First-principles data

1. triclinic LaAg₉Zn₃ intermetallic (space group P1̄, #2), Pb substituting for Ag (10-fold site), sublattice concentration 1/18: N12 (remark: doubtful: it includes the strain energy of another functional's geometry) substitution energy 0.49 eV